Calculated properties

Mg4CdTe5 [I-4], temperature: 300
functional: Boltzmann equation in r2SCAN
r2SCAN BTE lattice thermal conductivity at 300 K, averaged over x, y and z: 6.48 W/(m K)
minimum over directions of the r2SCAN lattice thermal conductivity (LTC) at 300 K: 6.19 W/(m K)
κph anisotropy (most conductive over least conductive direction) at T = 300 K in r2SCAN: 1.07
mean relative phonon linewidth at 300 K (r2SCAN): 1.0 %
off-diagonal share of the lattice thermal conductivity at 300 K from r2SCAN Boltzmann transport: 1.09 %

InZn2AgTe4 [#82], temperature: 300
functional: Boltzmann equation in r2SCAN
r2SCAN BTE lattice thermal conductivity at 300 K, averaged over x, y and z: 3.77 W/(m K)
minimum over directions of the r2SCAN lattice thermal conductivity (LTC) at 300 K: 3.73 W/(m K)
κph anisotropy (most conductive over least conductive direction) at T = 300 K in r2SCAN: 1.01
mean relative phonon linewidth at 300 K (r2SCAN): 1.6 %
off-diagonal share of the lattice thermal conductivity at 300 K from r2SCAN Boltzmann transport: 2.29 %

Be2ZnTe3 [#44], temperature: 300
functional: Boltzmann equation in r2SCAN
r2SCAN BTE lattice thermal conductivity at 300 K, averaged over x, y and z: 20.31 W/(m K)
300 K lattice thermal conductivity (LTC) in the lowest-κ direction from r2SCAN Boltzmann transport calculations: 18.08 W/(m K)
ratio of κL in the most conductive direction to that in the least conductive at 300 K (Boltzmann transport, r²SCAN): 1.32
mean relative phonon linewidth at 300 K (r2SCAN): 0.6 %

La2CaSe4 [#227], temperature: 300, grain: 50
functional: Boltzmann equation in r2SCAN+rVV10
r2SCAN BTE lattice thermal conductivity at 300 K, averaged over x, y and z: 2.92 W/(m K)
300 K lattice thermal conductivity (LTC) in the lowest-κ direction from r2SCAN Boltzmann transport calculations: 2.92 W/(m K)
ratio of κL in the most conductive direction to that in the least conductive at 300 K (Boltzmann transport, r²SCAN): 1.00
average frequency-normalised phonon linewidth at 300 K (Boltzmann transport, r2SCAN): 1.40 %
off-diagonal share of the lattice thermal conductivity at 300 K from r2SCAN Boltzmann transport: 8.06 %
r²SCAN+rVV10 κl,avg at T = 300 K and grain size d = 50 nm: 1.6 W/(m K)